DFT results

crystal; space group; system; functional; remark; result
Ti2WMoS8; P3m1; -; PBE+D3(BJ); -; density of states within about 0.4 eV of the Fermi level 0.198 states/eV per atom
WTiO4; Pmn21; at 8 GPa; LDA (VWN); -; density of states within about 0.4 eV of the Fermi level 0.402 states/eV per atom
Hf2Ti5N7; C2/m; ordered C2/m structure with 52% unlike-atom pairs; WC; -; density of states within about 0.4 eV of the Fermi level 0.417 states/eV per atom
W2Mo5CrN8; Pm; -; DFT-PBE; -; density of states within about 0.4 eV of the Fermi level 0.435 states/eV per atom
CaTiCo10; P6/mmm; -3% biaxial strain in the (0001) plane; DFT-PBE; doubtful; "density of states within about 0.4 eV of the Fermi level 1.347 states/eV per atom; spin polarisation near the Fermi level -64.15 %; largest spin moment on one atom 1.545 μB; energy relative to the unstrained cell 21.87 meV/atom; mean in-plane stress, positive in tension -9.528 GPa"
TaMnFe4; P-6m2; -; DFT-PBEsol; doubtful: the average over energy may be far from the value at the Fermi level itself, and can even change the other way; density of states within about 0.4 eV of the Fermi level 1.215 states/eV per atom
Pt4Au3Ag2Sn3; P-3m1; at p = 9 GPa; optB88-vdW; -; density of states within about 0.4 eV of the Fermi level 0.379 states/eV per atom
V2Se5; Pbam; at p = 3 GPa; DFT-PBEsol; -; "density of states within about 0.4 eV of the Fermi level 0.734 states/eV per atom; spin polarisation near the Fermi level 8.20 %; largest spin moment on one atom 0.719 μB; enthalpy relative to the I4/mmm structure -289.9 meV/atom"
W3MoGeSi7; Imm2; -; DFT-r2SCAN; -; density of states within about 0.4 eV of the Fermi level 0.108 states/eV per atom
Co2Ni3Si10; I4/mmm; -; DFT-r2SCAN; -; density of states within about 0.4 eV of the Fermi level 0.152 states/eV per atom
TiNbN2; P2/m; -0.8% (001) biaxial strain; DFT-PBEsol; -; density of states within about 0.4 eV of the Fermi level 0.408 states/eV per atom
Ag3Cu4Al5; Cmm2; -; DFT-PBE; doubtful; density of states within about 0.4 eV of the Fermi level 0.280 states/eV per atom
cubic ReO3; -; initialized in Pm-3m symmetry; DFT-r2SCAN; doubtful; density of states within about 0.4 eV of the Fermi level 0.211 states/eV per atom
Co2NiSi6; Cmmm; -; DFT-PBE; -; "density of states within about 0.4 eV of the Fermi level 0.271 states/eV per atom; energy relative to the I4/mmm order -3.017 meV/atom"
Mg14AgSb; P-6m2; uniaxial strain ∥ [0001]: +1%; DFT-r2SCAN; -; "density of states within about 0.4 eV of the Fermi level 0.346 states/eV per atom; energy relative to the unstrained cell 0.503 meV/atom; uniaxial stress, positive in tension 0.814 GPa"
RuCo2PdSi8; Pmmm; at p = 16 GPa; DFT-PBEsol; -; density of states within about 0.4 eV of the Fermi level 0.273 states/eV per atom
Zr4Co7Ge6; Im-3m; uniaxial strain ∥ [001]: -0.5%; revPBE; -; "density of states within about 0.4 eV of the Fermi level 0.549 states/eV per atom; energy relative to the unstrained cell 0.243 meV/atom; uniaxial stress, positive in tension -1.079 GPa"
Fe3CoNi8; P2/m; -; DFT-PBE; -; "density of states within about 0.4 eV of the Fermi level 0.793 states/eV per atom; spin polarisation near the Fermi level -52.96 %; largest spin moment on one atom 2.784 μB"
Ti2NbVO8; Immm; -0.8% (010) biaxial strain; DFT-PBEsol; -; "density of states within about 0.4 eV of the Fermi level 0.361 states/eV per atom; spin polarisation near the Fermi level 71.04 %; largest spin moment on one atom 1.171 μB; energy relative to the unstrained cell 2.631 meV/atom; mean in-plane stress, positive in tension -4.917 GPa"
TiTaCo8Cu2; R3m; -; DFT-PBE; -; "density of states within about 0.4 eV of the Fermi level 1.236 states/eV per atom; spin polarisation near the Fermi level -47.91 %; largest spin moment on one atom 0.963 μB"
W3MoSi8; Cmmm; -0.5% (100) biaxial strain; DFT-r2SCAN; doubtful: the average over energy may be far from the value at the Fermi level itself, and can even change the other way; density of states within about 0.4 eV of the Fermi level 0.089 states/eV per atom
Co2Si-type Ni2Ge; -; -1.5% (010) biaxial strain; DFT-PBE; -; "density of states within about 0.4 eV of the Fermi level 0.496 states/eV per atom; energy relative to the unstrained cell 3.487 meV/atom; mean in-plane stress, positive in tension -3.248 GPa"
Ga2AlN2As; P3m1; -; r²SCAN+D3(BJ); -; density of states within about 0.4 eV of the Fermi level 0.092 states/eV per atom
Na2ReSe4; P-62m; -; DFT-r2SCAN; -; density of states within about 0.4 eV of the Fermi level 0.567 states/eV per atom